DFT results

1. La<sub>6</sub>NbO<sub>12</sub>(11-20) slab (R-3, No. 148), 10.2 Å thick film: r2SCAN+D3(BJ)-ATM near-Fermi-level density of states (DOS, window half-width ≈ 0.2 eV) 0.841 states/eV per atom
2. Au<sub>2</sub>SnSr<sub>3</sub>(101) slab (P4/mmm, No. 123), 7.2 Å thick film: HSE06 calculated energy band gap 0.00 eV
3. PbSSnTe(010) slab (Cm, No. 8), 10.7 Å thick film: HSE06 calculated energy band gap 0.88 eV
4. TiSn4S8Se2 (C2/m): r2SCAN+D3(BJ) mean atomic volume 23.0 Å^3/atom
5. lanthanum vanadite(100) slab (Pnma, No. 62), 5.5 Å thick film: PBEsol+DMFT (remark: not the ground state) maximum PM-phase persistent d-shell moment 1.824 μ_B, largest equal-time local magnetic moment of any d shell 2.111 μ_B
6. PdYZn(10-10) slab (P-62m, No. 189), 6.2 Å thick film: HSE06 (remark: doubtful: it includes the strain energy of another functional's geometry) γ<sub>surf</sub> 1.34 J/m^2
7. CoFe<sub>3</sub>(100) slab (P4/nmm, No. 129), 5.6 Å thick film: r2SCAN net magnetization 2.69 μ_B/atom
8. CoGeTi (P31m, No. 157): PBEsol+SOC near-Fermi-level density of states (DOS, window half-width ≈ 0.4 eV) 0.817 states/eV per atom, largest atomic spin magnetic moment 0.335 μ_B, max. abs. orbital moment on a single atom 0.018 μ_B